Within rev-vdW-DF2, the band of the umbrella of CH3 bonded to N (mixed with the antisymmetric deformation of CH3 bonded to N; 2 modes per cell) at the reacting site after the step SiMe3(NMe2) → SiMe3* + NMe2* on bare m-HfO2(-111) (lateral cell size 1.3 nm²) (remark: not checked against measurements; the product may have lower forms) is found to have an IR band intensity per simulation cell (electric field along the surface normal) of 1.5 km/mol.
Within transition-state theory on rev-vdW-DF2//r2SCAN+rVV10, the reaction HfCp(OMe)3 → Hf(C5H5)(OMe)2* + OMe* (HfCp(OMe)3 = (cyclopentadienyl)trimethoxohafnium) at a full inhibitor layer of butanethiol (bound by BuSH → C4H9S* + ½ H2; 5.7 per nm²) on bare Ru(0001) surface (10 Pa gas pressure, 1.57 nm² cell) (remark: not checked against measurements; a structure isn't fully relaxed; from a constrained structure, not a true saddle; with estimated vibrations) is found to have a log10 of the forward rate constant from the adsorbed state (s⁻¹) at 250 °C of -56.8.
atomic N adsorbed on a-SiO2 with 4.1 OH nm⁻² (adsorbate density 0.69 nm^-2) was studied in ωB97M-V//r2SCAN+rVV10 (remark: the same calculation in r2SCAN+rVV10 missed its lab check; one small patch, and a learned potential made the glass; the surface is metastable, as it has a lower form; a bond of the surface opens), where its adsorbate binding energy E_b (more negative = stronger binding) equals -1.04 eV and its adsorption energy relative to ½ N2 equals 3.97 eV.
Re on Si's site in beta-Si3N4 (P63/m) (net spin 2 μB at charge +1 and 1 μB at charge 0) was studied in DD-r2SCAN (remark: such barriers missed their lab check, and real ones can be far lower), where its classical hole trapping barrier from configuration-coordinate potential energy curves, defect charge 0 before capture equals 1.80 eV and its Marcus activation energy for hole capture by the defect in charge state 0 equals 1.66 eV.
An In atom (neighbours O at 2.00, 2.01, 2.20, 2.21 and 2.39 Å; nearest metal Zn at 3.08 Å; 3.88 Å from the defect) at an O vacancy (charge +2; the missing O was bonded to 2 Ga and 1 Zn; nearest metals Ga at 1.9 Å, Ga at 2.0 Å, Zn at 2.7 Å, Zn at 2.8 Å and Zn at 3.2 Å) in amorphous InGaZnO4 (cooled at 3 K/ps) was studied in r2SCAN (remark: such values missed their lab check, which had only other elements; a learned potential made the glass), where its ¹¹⁵In quadrupolar coupling constant C_Q equals -473 MHz and its quadrupolar asymmetry equals 0.16.
the reaction Rh(C2H4)2(Cp)* → Rh(cyclo[CCHCHCHCH])(C2H4)2* + H* on Rh(211) precovered with 15.7 H per nm² (simulation cell of 1.78 nm² in the surface plane) was studied in RPBE//rev-vdW-DF2 (remark: the clean surface was searched harder than the layer; it binds differently on the clean surface; the clean surface's value is doubtful), where its coverage-induced shift of the transition-state energy from its clean-surface value, both relative to the gas phase equals 0.88 eV.
AlN(0001), with NH2 on three in four of the top Al atoms and NH3 on the rest, after replacing 6.0 NH2 per nm² by Br (1.00 nm² cell) was studied in r2SCAN+rVV10 (remark: a rebuilt layer, which a real surface needn't reach; the polar slab has an unscreened field), where its highest occupied state of the slab's upper half relative to the vacuum level equals -6.12 eV and its conduction band edge of the slab's upper half on the absolute (vacuum) scale equals -2.11 eV.
Within BEEF-vdW on rev-vdW-DF2 geometries, an ordered monolayer of the thiol C12H26S (R-SH → RS* + ½ H2, R = dodecyl) on bare Ag(111) (5.56 molecules per nm², 2 per cell) (remark: not checked against measurements) is found to have a bare-surface work function Φ_0 of 4.65 eV.
Within B2GP-PLYP-D3(BJ)//ωB97X-D3(BJ), the gas-phase ion-pair formation e⁻ + Mo(CO)4(CNMe) → Mo(CO)3(CNMe)⁻ + CO⁺ + e⁻ (CNMe: methyl isocyanide) (remark: not checked against measurements) is found to have a thermodynamic threshold (T = 0 K) of 14.49 eV.
Within HSE06, interstitial hydrogen near the interfaces of SiO2 on the polar basal faces of 4H-SiC (1.0 Å into the 4H-SiC from interface 1, the Si face, (0001), of 4H-SiC against SiO2, bonded to 1 C + 1 Si at charge +1, bonded to 3 Si at charge -1) (remark: one site in one model; a metastable level; this method missed its lab check; includes rebonding) is found to have an E_vert(0 → +1) − E_V in 4H-SiC of 1.47 eV, an E_rel (q: 0 → +1, after the vertical transition) of 1.03 eV and an offset ΔQ of the potential energy minima in the configuration coordinate diagram, +1/0 of 2.9 amu^½ Å.
the gas-phase dissociative ionization e⁻ + InHMe2 → InHMe⁺ + CH3 + 2 e⁻ was studied in CCSD(T)//ωB97X-D3(BJ) (remark: not checked against measurements), where its thermodynamic threshold (T = 0 K) equals 8.97 eV.
Within r2SCAN+rVV10//PBE0-D3(BJ), the gas-phase reaction Al(N(CH3)2)F2 → Al(CH3NCH2)F + HF (remark: not checked against measurements) is found to have a Δ_rH(298 K) of 388.6 kJ mol⁻¹.
Within RPBE, Ru–vacancy pair on the Si sublattice in RuSi (Pm-3m, no. 221) (remark: the same calculation in r2SCAN missed its lab check on diffusion in compounds; uses lower magnetic states in which it wasn't relaxed) is found to have an E_m of 1.72 eV and a Q (formation plus migration), stoichiometric crystal at 300 °C of 6.44 eV.
an extra Cu atom in amorphous Sc2O3 (Fermi level at mid-gap) was studied in r2SCAN+rVV10 on r2SCAN geometries (remark: not checked against measurements; a learned potential made the glass), where its ground-state charge state equals 1 e.
N_O in ferroelectric orthorhombic ZrO2 (4a Wyckoff site, 3 Zr + 1 O neighbours at a mean 2.23 Å, growth conditions most favourable to the defect, Δμ_N = -1.03 eV, Δμ_O = -4.11 eV) was studied in r2SCAN with HSE06 band edges (remark: not checked against measurements), where its energy of defect formation with the Fermi level at the gap centre equals 1.66 eV.
Within HSE06, the C_Al-V_Al associate in alpha-Al2O3 (charge 0, spin 1, about C1 symmetry, nucleus: O with 4 Al at 1.86 to 2.04 Å, 6.26 Å from the atom with the most spin) (remark: the ground state is unsure) is found to have a p-orbital spin population in the atom's PAW sphere of 0.111 electrons.
Within optB88-vdW//rev-vdW-DF2, the reaction Al(EtCp)(CH3)2* → Al(CH3)2* + (EtCp)* on Al/Ir-terminated IrAl(110) (remark: the same calculation in rev-vdW-DF2 missed its lab check) is found to have a barrier height from the adsorbed reactant to the transition state of 0.47 eV and a transition-state energy relative to the gas-phase reactant of -2.39 eV.
layered hexagonal (held flat) Al0.75Sc0.25N with In on 12.5% of the cation sites (stress-free, one quasi-random Al30Sc12In6N48 cell) was studied in r2SCAN+rVV10, where its ECN(N) equals 4.4 and its average bond length l_av of N equals 2.022 Å.
Within ωB97M-V//ωB97X-D3(BJ), the gas-phase dissociative electron attachment e⁻ + TeCl(SH) → Te(SH)⁻ + Cl (remark: not checked against measurements) is found to have a thermodynamic threshold (T = 0 K) of 0.57 eV.
Within r2SCAN+rVV10, one N2 molecule in hydrogenated amorphous silicon carbonitride (SiCN:H) with 21% H (modelled as Si46N32C26H28) (remark: not checked against measurements; the glass is a bond-switching model; for the intact gas, which may also react with the glass; may be too low, as a cell with no path isn't counted; in some cells the gas only turns or shifts at the saddle, or the gas is partly an ion, which semilocal DFT favours, or the top is approximate, as no saddle converged) is found to have a gas permeation barrier, taken as the maximum insertion energy along the easiest path through the glass with respect to the free gas (median of 4 supercells) of 2.02 eV and an E_top − E_gas for permeation, ZPE included (highest point of the easiest path through the glass above the free-gas level, 4-cell median) of 2.08 eV.
Within rev-vdW-DF2, CH3CH2C* on Mo(321) (remark: this method missed its lab check) is found to have an energy of formation from CH4(g) and H2(g) of 1.33 eV.
The B_C-V_C associate in diamond (C) (charge -1, spin 1, about C3v symmetry, nucleus: C with 4 C at 1.54 to 1.55 Å, 2.45 Å from the atom with the most spin, mean of 6 alike) was studied in DD-PBE0 on HSE06 geometries, where its isotropic ¹³C hyperfine coupling constant equals 13.9 MHz, its dipolar ¹³C hyperfine coupling constant T (A∥ = a_iso + 2T) equals 2.02 MHz and its local spin population from Voronoi analysis equals 0.030 electrons.
ZnMe2 adsorbed on bare W(110) (molecular adsorption, coverage 0.88 nm⁻²) was studied in r2SCAN+rVV10 (remark: this method missed its lab check; at best metastable, as a reacted form is lower in r2SCAN+rVV10), where its adsorbate binding energy E_b (more negative = stronger binding) equals -1.74 eV.
Ti(NMe2)4 adsorbed on bare anatase TiO2(101) (molecular adsorption, coverage 0.52 nm⁻²) was studied in RPBE-D3//r2SCAN+rVV10 (remark: not checked against measurements; partly dissociated, with a bond stretched by over 18%; at best metastable, as a reacted form is lower in r2SCAN+rVV10), where its adsorbate binding energy E_b (more negative = stronger binding) equals -1.62 eV.